Calculated properties

| crystal | symmetry | system | method | workfunction [eV] |
|---|---|---|---|---|
| WTiB | Cmcm | (101) surface plane | r2SCAN meta-GGA | 4.7 |
| Al4Nb2Sc | I4/mmm | (301) surface plane | GGA-PBEsol | 3.9 |
| Zr3Hf2N4 | C2/m | (001) surface plane | r2SCAN meta-GGA | 3.3 |
| MnTi4Sb2 | I4/mcm | (110) surface plane | r2SCAN meta-GGA | 5.0 |
| Ga2Fe6B | P-62m | (10-10) surface plane | r2SCAN meta-GGA | 4.6 |
| Ni3Hf2Si | R-3m | (11-23) surface plane, without spin polarization | r2SCAN meta-GGA | 4.1 |
| IrY3O | Cmcm | (132) surface plane | r2SCAN+rVV10 | 3.0 |
| Pd4SiSb | Pnma | (114) surface | r2SCAN meta-GGA | 4.8 |
| PdLaAs | P63/mmc | (10-12) surface plane | GGA-PBEsol | 3.4 |
| Ca2Mg7 | R-3m | (10-11) surface | r2SCAN meta-GGA | 3.2 |
| PdRuZr4 | P4/mmm | (110) surface plane | r2SCAN meta-GGA | 3.9 |
| La3Rh2B2N3 | I4/mmm | (112) surface | r2SCAN meta-GGA | 2.7 |